First-principles data

amorphous In-Ga mixed oxide with a molar In-to-Ga ratio of 1:2, Ga atom (bonded to 5 O; 2.55 Å from the defect) at an O vacancy holding two H (charge +2; as one H on metal and a hydroxyl; the missing O was bonded to 3 Ga; nearest metals Ga at 2.0 Å, Ga at 2.1 Å, Ga at 2.3 Å, Ga at 2.8 Å and Ga at 3.1 Å) by LAK on r2SCAN geometries (remark: such values missed their lab check; a learned potential made the glass) => ⁷¹Ga quadrupole coupling C_Q (eQV_zz/h) 8.8 MHz
alpha-quartz GeO₂, point defect Mg_Ge, net spin moment: 0 μB for charge 0, 1 μB for charge -1, metastable defect configuration for charge 0 by HISS (remark: it has rearranged away from the named sites; a lower electronic state was found; one vibration describes it poorly; from an extrapolated curve; such values missed their lab check) => electron–phonon coupling strength (Huang–Rhys factor) in charge state -1, from the geometry of charge state 0 290
amorphous multicomponent oxide with In, Ga and Zn cations in a mole ratio of 2:3:1, O atom (bonded to 1 In and 2 Ga; to 2 In and 2 Ga without the defect; 3.28 Å from the defect) at an O vacancy holding one H (charge +1; as H on metal; the missing O was bonded to 1 In, 1 Ga and 2 Zn; nearest metals Zn at 1.9 Å, Zn at 2.0 Å, Ga at 2.1 Å, In at 2.4 Å and In at 3.3 Å) by LAK on r2SCAN geometries (remark: such values missed their lab check; a learned potential made the glass) => NQCC C_Q for ¹⁷O -2.73 MHz
α-AlF3(01-12) at its sixfold site, reaction AlI3* → Al vacancy + AlI3(g) at a top Al atom (originally bonded to 6 F), 1.92 nm² cell by HSE06-D3(BJ)//r2SCAN+rVV10 (remark: not checked against measurements; a state may be metastable) => energy to desorb the etch product 2.87 eV
InN, point defect La_In, charge state 0, defect concentration 1×10²⁰ cm⁻³, T = 300 K, within the RTA by PBEsol (partly with r2SCAN force constants) + T-matrix and Boltzmann transport (remark: the same calculation in r2SCAN missed its lab check; the host's gap nearly or wholly closes in this functional) => frequency below which phonons carry 50% of the heat 2.8 THz, phonon mean free path ℓ at which the normalised accumulated κ is 50% 180 nm
Mo((CH3)3CN)2(N(CH3)2)2 adsorbed on Mo(321) precovered with 5.4 CO per nm², surface cell area 1.67 nm² by RPBE//rev-vdW-DF2 (remark: the same calculation in rev-vdW-DF2 missed its lab check on clean surfaces; an adsorbed state may be short-lived) => ΔΔE_ads vs. clean surface (positive = weaker binding) 2.23 eV
NbC [#225], point defect Tiᵢ by optB86b-vdW on r2SCAN geometries (remark: not checked against measurements) => Ti defect formation energy (reference: elemental bulk Ti) 7.39 eV
amorphous Ga-Zn oxide (Ga:Zn = 1:1), O atom (bonded to 1 Ga and 3 Zn at 1.88 to 2.11 Å) (the higher in coupling of 2 such), defect-free, quenched sample 4 by r2SCAN meta-GGA (remark: such values missed their lab check; a learned potential made the glass) => NQCC C_Q for ¹⁷O 2.33 MHz, EFG asymmetry parameter η 0.19
bare Ta(110), ordered monolayer of the carboxylic acid C12H24O2 (R-COOH → RCOO* + ½ H2, R = undecyl), 3.72 molecules per nm², 2 per cell by rev-vdW-DF2 (remark: a carboxylate has bent over, and binds through its carbon too) => number of gauche torsions along the tails, Ng 0 per cell, mean count of surface attachment bonds 8 per molecule, mean bond length between adsorbate O and surface Ta 2.25 angstrom, mean bond length between adsorbate C and surface Ta 2.54 angstrom
fivefold-coordinated site on ScF₃(100), ligand transfer F* + TiCl4 → Cl* + TiFCl3, which hands Cl to a top Sc atom (originally bonded to 5 F; already with 2 Cl in place of as many F), 1.62 nm² surface cell by HSE06-D3(BJ)//r2SCAN+rVV10 (remark: not checked against measurements; other bonds change too) => reaction energy from the separated reactants to the separated products -0.31 eV, reaction energy from the separated reactants to the adsorbed products, before desorption -0.95 eV, desorption energy of the volatile product 0.64 eV
InP, Be_In–S_P complex, charge 0, C3v symmetry, local vibrational mode: the 3rd highest of 6, mostly of atoms other than the defect's Be, 2-fold degenerate, in a phonon gap by r2SCAN meta-GGA (remark: its lab check passed, but had no case like this) => harmonic vibrational frequency 253 1/cm, harmonic vibrational frequency (64-site supercell, single k-point) 252 1/cm
aqueous complexation equilibrium Ag(C₂H₈N₂)(H₂O)₂⁺ + C₂H₈N₂ = Ag(C₂H₈N₂)₂⁺ + 2 H₂O, ligand, in any protonation state: ethylenediamine by r2SCAN-D4/SMD//B3LYP-D4 with no outer waters (remark: the same calculation in ωB97M-V/SMD missed its lab check; the method's mean absolute error on like measurements is 10.1 log units) => log K for binding at 25 °C 7.1
Br loss from SiBrN(CH₃)₂* to give SiN(CH₃)₂* and Br* on the Si-terminated (210) facet of HfSi (axis convention b < c < a) by RPBE//rev-vdW-DF2 (remark: not checked against measurements) => reaction energy for separately adsorbed reactants and products -0.38 eV
Pt adatom defect on a suspended 1T-HfSe₂ monolayer by dielectric-dependent range-separated hybrid r2SCAN (remark: depends on the cell's size; such values missed their lab check) => (+/0) CTL above the VBM 0.32 eV, (+/0) CTL below the CBM 1.73 eV, (+1/0) charge transition level relative to the vacuum level -6.17 eV
amorphous multicomponent oxide with In, Ga and Zn cations in a mole ratio of 1:3:6, O atom (neighbours Zn at 1.90 Å (which has 3 O), Zn at 1.97 Å (4 O), Zn at 2.02 Å (4 O), Zn at 2.05 Å (4 O); 2.74 Å from the defect) at an O vacancy (charge +2; the missing O was bonded to 1 Ga and 3 Zn; nearest metals Zn at 2.3 Å, Zn at 2.5 Å, Zn at 2.6 Å, Ga at 2.8 Å and Zn at 3.2 Å), broadening width 1 eV, energies corrected to reproduce the experimental peak in ZnO by r2SCAN with half a core hole (remark: such values missed their lab check; a learned potential made the glass; includes a lasting rearrangement of the glass) => O K-edge onset energy (σ = 0.25 Mb) 531.95 eV, centre of gravity of the oxygen K-edge X-ray absorption spectrum over 528–548 eV 538.62 eV, O K-edge XANES peak energy (peak 1 of 2) 534.1 eV, O K-edge XAS peak position (peak 2 of 2) 537.7 eV
(0001)-oriented β-Si₃N₄ with 6.0 NH₂ and 6.0 NH surface species per nm², band of the bend of NH bonded to two Si (the higher in wavenumber of 2 such; 3 modes per cell) at the reacting site before the step N-H* + HfBr4 → N-HfBr3* + HBr, cell area 1.5 nm² by r2SCAN+rVV10 (remark: not checked against measurements) => infrared band strength per cell for out-of-plane polarisation 39 km/mol